WCrPb$_{2}$O$_{6}$ (I4mm, tetragonal), element: W; PBEsol+U+V (U and V by linear response); PBEsol+U+V max. site moment: 2.42 Bohr magnetons
Co3As2O6 (I-43m), element: Co; PBEsol+U+V (U and V by linear response); PBEsol+U+V max. site moment: 2.50 Bohr magnetons
BaCo(CO3)2 (R-3m); PBEsol+U+V (U and V by linear response); PBEsol+U+V max. site moment: 2.63 Bohr magnetons
AlFeLiF$_{6}$ (C2, monoclinic); PBEsol+U+V (U and V by linear response); PBEsol+U+V max. site moment: 3.50 Bohr magnetons
PtNi$_{2}$Mg$_{4}$O$_{8}$ (I4/mmm, tetragonal), element: Ni; PBEsol+U+V (U and V by linear response); PBEsol+U+V max. site moment: 1.67 Bohr magnetons
CoSr$_{2}$O$_{3}$Cl (I4mm, tetragonal), element: Co; PBEsol+U+V (U and V by linear response); PBEsol+U+V max. site moment: 2.67 Bohr magnetons
HfFeF$_{6}$ (P$\bar{1}$, triclinic); PBEsol+U+V (U and V by linear response); PBEsol+U+V max. site moment: 3.46 Bohr magnetons